DFT results

Formula  Space group  System  Theory  Result
AgSc₆Te₂ (101̄0) surface  P6̄2m  t_film = 6.7 Å  hybrid DFT (HSE06)  N(E) within ~0.2 eV of EF 0.795 states/eV per atom
Pt₇Hf (100) surface  I4/mmm  t_film = 5.9 Å  DFT-PBEsol  N(E) within ~0.2 eV of EF 1.048 states/eV per atom
Cu₅Pd (100) surface  Cmmm  t_film = 5.5 Å  EV93  N(E) within ~0.2 eV of EF 0.310 states/eV per atom
Au₂K₂Cs  -  film with its surfaces parallel to the (100) planes, ≈10-Å-thick layer, indices in the ordered crystal's lattice basis  N12  N(E) within ~0.2 eV of EF 0.489 states/eV per atom
Cu3Au-type SnPt₃ (311) surface  -  t_film = 4.8 Å  DFT-PBEsol  N(E) within ~0.2 eV of EF 0.744 states/eV per atom
RuMoWV  F4̄3m  -  r2SCAN+SOC  N(E) within ~0.2 eV of EF 0.907 states/eV per atom; Fermi velocity averaged over the Fermi surface 3.415 10⁵ m/s
NbTiZrN₃ (110) surface  I4mm  t_film = 8.8 Å  DFT-PBEsol  N(E) within ~0.2 eV of EF 0.435 states/eV per atom
Al₂PdFe  P4/mmm  -  DFT-PBEsol  N(E) within ~0.2 eV of EF 0.292 states/eV per atom; Fermi velocity averaged over the Fermi surface 4.757 10⁵ m/s
Cu₄Ag₅ (101̄0) surface  P31m  t_film = 12.4 Å  DFT (r2SCAN)  N(E) within ~0.2 eV of EF 0.280 states/eV per atom
InAu₈ (100) surface  C2/m  t_film = 17.2 Å  HSE12s  N(E) within ~0.2 eV of EF 0.240 states/eV per atom
CoHf₂Si₂ (010) surface  C2/m  t_film = 3.8 Å  DFT-PBEsol  N(E) within ~0.2 eV of EF 0.913 states/eV per atom
TlSe-type In₀.₅Ga₀.₅Se (100) surface  -  t_film = 8.1 Å  DFT (LDA)  N(E) within ~0.2 eV of EF 0.191 states/eV per atom
Al₅Co₄V  P4/mmm  -  r2SCAN+rVV10  N(E) within ~0.2 eV of EF 0.410 states/eV per atom
Al₃Pt₂Rh (110) surface  P4/mmm  t_film = 4.1 Å  DFT (r2SCAN)  N(E) within ~0.2 eV of EF 0.550 states/eV per atom
ZnScY₂  P4mm  -  HISS  N(E) within ~0.2 eV of EF 0.718 states/eV per atom; Fermi velocity averaged over the Fermi surface 2.872 10⁵ m/s
La₄SrSe₅ (110) surface  I4/mmm  t_film = 9.1 Å  DFT (r2SCAN)  N(E) within ~0.2 eV of EF 0.472 states/eV per atom
La4YIn5  P4/mmm  (110) surface, 10.8 Å film  r2SCAN+D3(BJ)+SOC  N(E) within ~0.2 eV of EF 0.727 states/eV per atom
Ag5Al4  I4/mmm  -  hybrid DFT (HSE06)  N(E) within ~0.2 eV of EF 0.280 states/eV per atom
Fe₂LaC₂ (010) surface  Fddd  t_film = 6.4 Å  DFT (r2SCAN)  N(E) within ~0.2 eV of EF 0.636 states/eV per atom
Ni₄YbAs₂ (001) surface  P4₂/mnm  t_film = 7.4 Å  hybrid DFT (HSE06)  N(E) within ~0.2 eV of EF 0.542 states/eV per atom
AlCoIrTi (110) surface  P4mm  t_film = 4.3 Å  hybrid DFT (HSE06)  N(E) within ~0.2 eV of EF 0.532 states/eV per atom
FeSn4  P4/mcc  (101) surface, 4.2 Å film  hybrid DFT (HSE06)  N(E) within ~0.2 eV of EF 0.369 states/eV per atom; spin polarisation near the Fermi level 9.27 %; maximum atom-resolved spin moment 2.789 μB
Ni₂WTiSi₂ (010) surface  P2₁/m  t_film = 9.0 Å  DFT-PBEsol  N(E) within ~0.2 eV of EF 0.730 states/eV per atom
Ga₂Y₂Se (112̄0) surface  R3̄m  t_film = 6.1 Å  rSCAN  N(E) within ~0.2 eV of EF 0.638 states/eV per atom